Simulation summary

When bis(cyclopentadienyl)ruthenium adsorbed on a full inhibitor layer of trimethoxy(propyl)silane (bound by Si(nPr)(OMe)3 + H* → SiC5H13O2* + CH4O; 2.8 per nm²) on a-SiO2 with an OH site density of 4.1 sites/nm² (supercell area of 1.45 nm²) is calculated with transition-state theory on rev-vdW-DF2//r2SCAN+rVV10 (remark: not checked against measurements; one patch of a glass that a learned potential made; the slab has a lower form; with estimated vibrations), the Arrhenius E_a for molecular desorption at 250 °C is 0.37 eV, the log10 of the rate constant for non-dissociative desorption in s⁻¹ at 150 °C is 11.8 and the log10 of the rate constant for non-dissociative desorption in s⁻¹ at 250 °C is 12.7.